At the a study of an altermagnet's splitting in HSE06 (with r2SCAN+U+rVV10's k-mesh correction) level, MgMnBrCl3 (Cc, #9) shows an average altermagnetic spin splitting (HSE06) of 0.072 eV.
According to a study of an altermagnet's splitting in HSE06 (with r2SCAN+rVV10's k-mesh correction), NiCoO(PO4) (C2/c) (remark: from a coarse k-mesh) has an average altermagnetic spin splitting (HSE06) of 0.072 eV.
According to a test of r2SCAN's magnetic order (no splitting calculated), NaMn2CuAs2 (P4/nmm) has an average altermagnetic spin splitting (HSE06) of 0.000 eV.
According to a study of an altermagnet's splitting in HSE06 (with r2SCAN's k-mesh correction), Mn2Cu2AsP (C222, #21) (remark: from a coarse k-mesh) has an average altermagnetic spin splitting (HSE06) of 0.173 eV.
According to a study of an altermagnet's splitting in HSE06 (with r2SCAN's k-mesh correction), CaMn2O4 (Fdd2) (remark: from a coarse k-mesh) has an average altermagnetic spin splitting (HSE06) of 0.018 eV.
At the a test of r2SCAN+U's magnetic order (no splitting calculated) level, Ni4Nb2O9 (C2/c) shows an average altermagnetic spin splitting (HSE06) of 0.000 eV.
According to a test of r2SCAN+U's magnetic order (no splitting calculated), MoClF2 (Cc, #9) has an average altermagnetic spin splitting (HSE06) of 0.000 eV.
At the a test of r2SCAN+U's magnetic order (no splitting calculated) level, kieserite-type CoSO4·H2O shows an average altermagnetic spin splitting (HSE06) of 0.000 eV.
According to a test of r2SCAN+rVV10's magnetic order (no splitting calculated), LiMnS2 (I41/amd, #141) has an average altermagnetic spin splitting (HSE06) of 0.000 eV.
According to a test of r2SCAN's magnetic order (no splitting calculated), CaVOS2 (P-1, #2) has an average altermagnetic spin splitting (HSE06) of 0.000 eV.
According to a study of an altermagnet's splitting in HSE06 (with r2SCAN's k-mesh correction), Li2MnSeS (I212121, #24) (remark: from a coarse k-mesh) has an average altermagnetic spin splitting (HSE06) of 0.068 eV.
At the a test of r2SCAN's magnetic order (no splitting calculated) level, Ca2RuO4 (P21/c, #14) shows an average altermagnetic spin splitting (HSE06) of 0.000 eV.
According to a study of an altermagnet's splitting in HSE06 (with r2SCAN+U's k-mesh correction), brownmillerite Sr2MnAlO5 has an average altermagnetic spin splitting (HSE06) of 0.013 eV.
According to a study of an altermagnet's splitting in HSE06 (with r2SCAN+U+rVV10's k-mesh correction), FeInBr3 (Pnma, #62) has an average altermagnetic spin splitting (HSE06) of 0.005 eV.
At the a test of r2SCAN+U's magnetic order (no splitting calculated) level, SrMoO3 (P21/m, #11) shows an average altermagnetic spin splitting (HSE06) of 0.000 eV.
At the a study of an altermagnet's splitting in HSE06 (with r2SCAN's k-mesh correction) level, NiH2F4 (Fdd2, #43) (remark: from a coarse k-mesh) shows an average altermagnetic spin splitting (HSE06) of 0.023 eV.
At the a test of r2SCAN's magnetic order (no splitting calculated) level, CsFePdF6 (Imma) shows an average altermagnetic spin splitting (HSE06) of 0.000 eV.
At the a test of r2SCAN+U's magnetic order (no splitting calculated) level, Ni2F5 (C2/c, #15) shows an average altermagnetic spin splitting (HSE06) of 0.000 eV.
At the a study of an altermagnet's splitting in HSE06 (with r2SCAN's k-mesh correction) level, α-MnO2 shows an average altermagnetic spin splitting (HSE06) of 0.083 eV.
At the a study of an altermagnet's splitting in HSE06 (with r2SCAN+U's k-mesh correction) level, NiMn4F10 (P42/mnm) (remark: from a coarse k-mesh) shows an average altermagnetic spin splitting (HSE06) of 0.054 eV.
According to a test of r2SCAN+U+rVV10's magnetic order (no splitting calculated), ZnMnCl4 (Cmcm, #63) has an average altermagnetic spin splitting (HSE06) of 0.000 eV.
According to a study of an altermagnet's splitting in HSE06 (with r2SCAN+U's k-mesh correction), CrF3 (P42/mnm, #136) (remark: from a coarse k-mesh) has an average altermagnetic spin splitting (HSE06) of 0.016 eV.
According to a study of an altermagnet's splitting in HSE06 (with PBEsol's k-mesh correction), K2RuNbO6 (Imma) (remark: from a coarse k-mesh) has an average altermagnetic spin splitting (HSE06) of 0.045 eV.
According to a study of an altermagnet's splitting in HSE06 (with r2SCAN's k-mesh correction), Cu2CrO5 (I41/a) has an average altermagnetic spin splitting (HSE06) of 0.087 eV.
According to a study of an altermagnet's splitting in HSE06 (with r2SCAN+U's k-mesh correction), FeAlO3 (R3c, #161) has an average altermagnetic spin splitting (HSE06) of 0.045 eV.
According to a test of r2SCAN's magnetic order (no splitting calculated), NH4MnAs3S6 (R3, #146) has an average altermagnetic spin splitting (HSE06) of 0.000 eV.
At the a study of an altermagnet's splitting in HSE06 (with r2SCAN+U's k-mesh correction) level, Fe2SiO4F (C2/c, #15) (remark: from a coarse k-mesh) shows an average altermagnetic spin splitting (HSE06) of 0.391 eV.
At the a study of an altermagnet's splitting in HSE06 (with r2SCAN's k-mesh correction) level, Mn2SnSe2S2 (Cmmm) shows an average altermagnetic spin splitting (HSE06) of 0.113 eV.
According to a study of an altermagnet's splitting in HSE06 (with r2SCAN+U's k-mesh correction), CoTiO3 (R3c, #161) has an average altermagnetic spin splitting (HSE06) of 0.026 eV.
According to a study of an altermagnet's splitting in HSE06 (with r2SCAN's k-mesh correction), Fe2GeS4 (Pmn21, #31) has an average altermagnetic spin splitting (HSE06) of 0.030 eV.
According to a test of r2SCAN's magnetic order (no splitting calculated), wurtz-stannite Cu2FeSiS4 has an average altermagnetic spin splitting (HSE06) of 0.000 eV.
According to a study of an altermagnet's splitting in HSE06 (with r2SCAN's k-mesh correction), RuNbO4 (Pc, #7) has an average altermagnetic spin splitting (HSE06) of 0.100 eV.